Compound  Symmetry  System  Method  Formation energy from the elements [eV per atom]
(NO2)Zr2(AsO4)F6  I41md  -  r²SCAN  -2.47
CuSc3O5  P21/m  -  r²SCAN  -3.18
CaRuInGe2  Pmmn  -  r²SCAN  -0.42
Al4Si3C6  P63mc  no spin  r²SCAN  -0.18
ZnW2O5  Cmmm  -  r²SCAN  -1.63
Pd2O(SO4)  I-42d  -  r²SCAN+rVV10  -0.94
InNbTe3  Pc  -  r²SCAN+rVV10  -0.47
SrI2Br4  I41/a  -  r²SCAN+rVV10  -1.00
Ca2Sc2O5  P21/m  -  r²SCAN  -3.52
RuPd3P5  Pc  -  r²SCAN+rVV10  -0.50
YAg3PdO4  Cmce  -  r²SCAN  -1.27
CuNi2PtO5  Cm  -  r²SCAN+U  -0.93